Fe3Co4 (I4/mmm); EAM (force field); shear modulus (VRH average) 66.54 GPa; Hill-averaged Young's modulus 178.8 GPa; single-crystal elastic constant C11 220.8 GPa; single-crystal elastic constant C12 175.1 GPa; single-crystal elastic constant C13 175.3 GPa; single-crystal elastic constant C33 222.1 GPa
MoNi5 (Cmmm); EAM (force field); shear modulus (VRH average) 53.87 GPa; Hill-averaged Young's modulus 145.4 GPa; ν (Hill average) 0.350; isotropic aggregate VP 4.985 km s⁻¹; S-wave velocity of the polycrystalline material 2.395 km s⁻¹; elastic Debye temperature θD 355.4 K
MgPtIn (F-43m); SevenNet-l3i5 (machine-learned potential); shear modulus (VRH average) 13.27 GPa; Hill-averaged Young's modulus 37.72 GPa; single-crystal elastic constant C11 98.15 GPa; single-crystal elastic constant C12 70.13 GPa; single-crystal elastic constant C44 12.80 GPa; ν (Hill average) 0.421
Mg2Pb2SnS5 (R3m); DFT (PBEsol); shear modulus (VRH average) 33.88 GPa; Hill-averaged Young's modulus 86.88 GPa; single-crystal elastic constant C11 103.5 GPa; single-crystal elastic constant C12 42.15 GPa; single-crystal elastic constant C13 49.94 GPa
Nb2Ru (Fmmm); r2SCAN meta-GGA; shear modulus (VRH average) 65.09 GPa; Hill-averaged Young's modulus 178.2 GPa; ν (Hill average) 0.369; isotropic aggregate VP 5.712 km s⁻¹; S-wave velocity of the polycrystalline material 2.603 km s⁻¹; elastic Debye temperature θD 342.9 K
Co2PdNi6 (C2/m); SevenNet-l3i5 (machine-learned potential); shear modulus (VRH average) 82.48 GPa; Hill-averaged Young's modulus 220.2 GPa; ν (Hill average) 0.335; isotropic aggregate VP 5.969 km s⁻¹; S-wave velocity of the polycrystalline material 2.975 km s⁻¹; elastic Debye temperature θD 441.4 K
VNi3 (P6_3/mmc); SevenNet-l3i5 (machine-learned potential); shear modulus (VRH average) 49.73 GPa; Hill-averaged Young's modulus 137.9 GPa; single-crystal elastic constant C11 290.7 GPa; single-crystal elastic constant C12 183.5 GPa; single-crystal elastic constant C13 148.7 GPa; single-crystal elastic constant C33 276.5 GPa
wolframite-type MgMoO4 (P2/c); DFT (PBEsol); shear modulus (VRH average) 38.41 GPa; Hill-averaged Young's modulus 105.4 GPa; ν (Hill average) 0.372
ZrWN2 (P-6); PET-MAD-S 1.6 (machine-learned potential); shear modulus (VRH average) 150.2 GPa; Hill-averaged Young's modulus 382.9 GPa; single-crystal elastic constant C11 448.1 GPa; single-crystal elastic constant C12 203.6 GPa; single-crystal elastic constant C13 172.4 GPa; single-crystal elastic constant C33 557.5 GPa
RuRh4Pt7 (P-3m1); PET-OMAD-S (machine-learned potential); shear modulus (VRH average) 110.5 GPa; Hill-averaged Young's modulus 292.3 GPa; single-crystal elastic constant C11 441.8 GPa; single-crystal elastic constant C12 208.4 GPa; single-crystal elastic constant C13 178.1 GPa; single-crystal elastic constant C33 457.9 GPa
Cs4HBr3 (Cmmm); DFT (PBEsol); shear modulus (VRH average) 5.66 GPa; Hill-averaged Young's modulus 14.57 GPa; ν (Hill average) 0.288
SrIr4In6 (I-42m); PET-OMat-S (machine-learned potential); shear modulus (VRH average) 29.56 GPa; Hill-averaged Young's modulus 80.40 GPa; single-crystal elastic constant C11 138.0 GPa; single-crystal elastic constant C12 66.32 GPa; single-crystal elastic constant C13 79.80 GPa; single-crystal elastic constant C33 135.0 GPa